According to DFT (r2SCAN), Ca4Zn3 (R-3m) has an interband contribution to ε2 at 0.5 eV of 131, an interband contribution to ε2 at 0.75 eV of 82, an interband contribution to ε2 at 1 eV of 29, an interband contribution to ε2 at 1.25 eV of 17, an interband contribution to ε2 at 1.5 eV of 11 and an interband contribution to ε2 at 2 eV of 6.5.